Calculated properties

formula & space group & case & theory & remark & ΔE$_{f}$ [eV atom⁻¹] \\
\hline
NaLi$_{2}$C$_{3}$ & No. 44 & - & r2SCAN & - & -0.03 \\
AgCuI2 & P3m1 & - & PBE & doubtful: it includes the strain energy of another functional's geometry & -0.21 \\
CsNaPdI$_{2}$Br$_{4}$ & No. 119 & - & r2SCAN & - & -1.09 \\
ordered Hf$_{0.5}$Zr$_{0.5}$H$_{2}$ & No. 74 & - & r2SCAN+rVV10 & - & -0.61 \\
ScInGa2O6 & R3 & - & WC & - & -2.26 \\
ZrSnTe4 & P2/m & sheet, 1 layer & optB88-vdW & doubtful: it includes the strain energy of another functional's geometry & -0.34 \\
VMoN$_{2}$ & No. 164 & - & PBEsol & - & -0.98 \\
Mg4CdO5 & Immm & - & SevenNet-0 (machine-learned potential) & - & -2.34 \\
Cu$_{2}$Al$_{3}$ & No. 139 & - & PET-MAD-S 1.6 (machine-learned potential) & - & -0.14 \\
WSeTe & No. 164 & - & PBE+D3(BJ) & - & -0.28 \\
YNi$_{2}$Rh$_{3}$ & No. 65 & - & PBE & - & -0.32 \\
ordered Al$_{1.75}$In$_{0.25}$NP & No. 8 & - & r2SCAN & doubtful: it includes the strain energy of another functional's geometry & -0.86 \\